Calculated properties

Tm3Ni6Ga2 (Im-3m) | DFT-PBE | formation energy per atom -0.58 eV atom⁻¹